AlCo<sub>5</sub>Te<sub>2</sub> (I4/mmm, #139), elements: metals
functional: r²SCAN
formation energy of the most stable exchange antisite pair: 0.00 eV

Ga<sub>5</sub>NiSc (P4/mmm, #123)
functional: r²SCAN
formation energy per atom: -0.47 eV per atom

CsLi<sub>2</sub>Sb (R-3m, #166)
functional: r2SCAN+rVV10
D<sub>calc</sub>: 3.54 g/cc
energy relative to the most stable decomposition products: 80 meV atom⁻¹
cohesive energy: 2.33 eV per atom

Cr<sub>2</sub>Mg<sub>3</sub>O<sub>9</sub> (Cmcm, #63)
functional: r²SCAN
formation energy per atom: -2.35 eV per atom

Ca2HgGa (Pmc21)
functional: revTPSS
formation energy per atom: -0.48 eV per atom

Hf2ReZn (Fm-3m), (331) surface
functional: PBEsol
E<sub>surf</sub>: 2.21 J/m2

CsCuMgTe<sub>2</sub> (I-4m2, #119)
functional: r²SCAN
cell volume per atom: 31.8 A^3/atom

Mg3Ta4O12F2 (C2/c)
functional: r²SCAN
calculated E<sub>gap</sub>: 4.67 eV